Calculated properties

[MACE-MPA-0 (machine-learned potential)] AlInMgO4 [R3m], (0001) in-plane biaxial strain of +1.6%: energy difference ΔE with respect to the unstrained lattice = 4.764 meV per atom, mean biaxial stress (tension positive) = 4.020 GPa
[GFN1-xTB (tight binding)] ordered WSe1.5S0.5, 2D sheet, strained +2% along both in-plane axes: energy difference ΔE with respect to the unstrained lattice = 9.386 meV per atom, mean in-plane 2D stress (positive = tensile) = 2.359 N/m
[DFT-PBEsol] AlGaInN3 [P3m1], (0001) in-plane biaxial strain of -1.5%: energy difference ΔE with respect to the unstrained lattice = 6.290 meV per atom, mean biaxial stress (tension positive) = -5.410 GPa
[Stillinger-Weber (force field)] Cd6S3Se2Te [P31m], +1.5% [1-100] uniaxial strain: energy difference ΔE with respect to the unstrained lattice = 1.592 meV per atom, tension-positive uniaxial stress = 1.226 GPa
[rigid-ion Morse (force field)] MgO [R-3m], +1.5% biaxial strain in the (0001) plane, other dimensions held: energy difference ΔE with respect to the unstrained lattice = 5.170 meV per atom, mean biaxial stress (tension positive) = 5.557 GPa
[Stillinger-Weber (force field)] Cd8SSeTe6 [Pmm2], +1% (100) biaxial strain, out-of-plane dimension fixed: energy difference ΔE with respect to the unstrained lattice = 2.056 meV per atom, mean biaxial stress (tension positive) = 1.025 GPa
[rigid-ion Morse (force field)] ilmenite-type SnCaO3, +0.5% [0001] uniaxial strain: energy difference ΔE with respect to the unstrained lattice = 0.147 meV per atom, tension-positive uniaxial stress = 0.687 GPa
[PET-OMat-S (machine-learned potential)] ordered In0.75Ga0.25N [P3m1], -1.6% [0001] uniaxial strain: energy difference ΔE with respect to the unstrained lattice = 2.471 meV per atom, tension-positive uniaxial stress = -3.210 GPa
[CHGNet 0.3.0 (machine-learned potential)] HfTiTaN3 [P-3m1], -1.5% biaxial strain in the (0001) plane: energy difference ΔE with respect to the unstrained lattice = 2.977 meV per atom, mean biaxial stress (tension positive) = -2.895 GPa
[GFN1-xTB (tight binding)] ordered AlAs0.5P0.5 [P3m1], (10-10) in-plane biaxial strain of +3%: energy difference ΔE with respect to the unstrained lattice = 14.92 meV per atom, mean biaxial stress (tension positive) = 3.552 GPa
[DFT-PBEsol] Ag2S [Cmcm], (001) in-plane biaxial strain of -0.5%: energy difference ΔE with respect to the unstrained lattice = 0.341 meV per atom, mean biaxial stress (tension positive) = -0.542 GPa
[GFN1-xTB (tight binding)] Ni4CoSi10 [R-3m], +0.75% [0001] uniaxial strain: energy difference ΔE with respect to the unstrained lattice = 0.252 meV per atom, tension-positive uniaxial stress = 0.519 GPa
[MACE-MPA-0 (machine-learned potential)] WSiGe [P3_212], +0.75% [0001] uniaxial strain: energy difference ΔE with respect to the unstrained lattice = 0.673 meV per atom, tension-positive uniaxial stress = 2.032 GPa
[PET-OMat-S (machine-learned potential)] C15 Mo2Zr [Fd-3m], (001) in-plane biaxial strain of +0.8%: energy difference ΔE with respect to the unstrained lattice = 1.607 meV per atom, mean biaxial stress (tension positive) = 1.723 GPa
[MACE-MPA-0 (machine-learned potential)] rutile SnO2 [P4_2/mnm], +2% [100] uniaxial strain, lateral dimensions fixed: energy difference ΔE with respect to the unstrained lattice = 3.336 meV per atom, tension-positive uniaxial stress = 4.199 GPa
[MACE-MPA-0 (machine-learned potential)] rutile TiO2 [P42/mnm], +3% shear strain between [100] and [001]: energy difference ΔE with respect to the unstrained lattice = 3.268 meV per atom, stress in shear = 3.269 GPa